Calculated properties

When CdHg4S5 in R3m ((0001) plane strained biaxially by -0.8%) is calculated with Stillinger-Weber (force field), the energy relative to the unstrained cell is 1.199 meV/atom and the mean in-plane stress, positive in tension is -0.962 GPa. When Ti2SiGeO8 in Imm2 (under biaxial strain of -3% in the (001) plane, other dimensions fixed) is calculated with PET-OMat-S (machine-learned potential), the energy relative to the unstrained cell is 26.87 meV/atom and the mean in-plane stress, positive in tension is -15.97 GPa. When FeCo2Ni in P4/mmm (under biaxial strain of +1% in the (100) plane, other dimensions fixed) is calculated with PET-OMat-S (machine-learned potential), the energy relative to the unstrained cell is 2.581 meV/atom and the mean in-plane stress, positive in tension is 3.651 GPa. We ran DFT (PBE) on LuScTa2O8 in Cm (ε_[100] = -2%, uniaxial) and found that its energy relative to the unstrained cell is 3.378 meV/atom and its uniaxial stress, positive in tension is -3.546 GPa. When TiCoNiSi3 in R3m ((0001) plane strained biaxially by -1%) is calculated with PET-OMat-S (machine-learned potential), the energy relative to the unstrained cell is 2.534 meV/atom and the mean in-plane stress, positive in tension is -2.983 GPa. When EuCdZnP2 in P3m1 ((11-20) plane strained biaxially by -1.5%) is calculated with MACE-MPA-0 (machine-learned potential), the energy relative to the unstrained cell is 3.459 meV/atom and the mean in-plane stress, positive in tension is -1.729 GPa. When Sc4InN5 in Immm (+0.8% biaxial strain in the (010) plane) is calculated with DFT (PBE), the energy relative to the unstrained cell is 1.529 meV/atom and the mean in-plane stress, positive in tension is 2.896 GPa. When SnGe3Si8 in P3m1 ((0001) plane strained biaxially by +2.4%) is calculated with GFN1-xTB (tight binding), the energy relative to the unstrained cell is 12.53 meV/atom and the mean in-plane stress, positive in tension is 3.406 GPa. When NiCu4 in R-3m (strained +1.2% in shear between [1-100] and [0001]) is calculated with EAM (force field), the energy relative to the unstrained cell is 0.247 meV/atom and the shear stress is 0.564 GPa. We ran DFT (PBE) on 3C-AlN ((110) plane strained biaxially by +1.6%) and found that its energy relative to the unstrained cell is 7.295 meV/atom and its mean in-plane stress, positive in tension is 6.856 GPa. We ran HSE06+D3(BJ)-ATM on Mg2CdZnO4 in C2/m ((100) plane strained biaxially by -2%) (remark: doubtful: it includes the strain energy of another functional's geometry) and found that its energy relative to the unstrained cell is 1.608 meV/atom. When 2H-SnS2 (under biaxial strain of +2.4% in the (0001) plane, other dimensions fixed) is calculated with PBE+D3(BJ), the energy relative to the unstrained cell is 11.83 meV/atom and the mean in-plane stress, positive in tension is 3.415 GPa. We ran DFT (r2SCAN) on NaNbN2 in R-3m (ε_[1-100] = +1%, uniaxial) and found that its energy relative to the unstrained cell is 1.395 meV/atom and its uniaxial stress, positive in tension is 3.957 GPa. We ran PET-OMAD-S (machine-learned potential) on AlB2-type MoB2 ((0001) plane strained biaxially by -2%) and found that its energy relative to the unstrained cell is 9.091 meV/atom and its mean in-plane stress, positive in tension is -7.963 GPa. We ran DFT (PBE) on nitratine (NaNO3) in R-3c (+0.75% biaxial strain in the (11-20) plane) and found that its energy relative to the unstrained cell is 0.009 meV/atom and its mean in-plane stress, positive in tension is 0.345 GPa. When ScNbNi2 in Pm (ε_[100] = -1.2%, uniaxial) is calculated with PET-OMat-S (machine-learned potential), the energy relative to the unstrained cell is 0.115 meV/atom and the uniaxial stress, positive in tension is -0.335 GPa.